Calculated properties

r²SCAN gives DyPt2Si2 (space group P4/nmm, #129) a volume of 17 Å³/atom.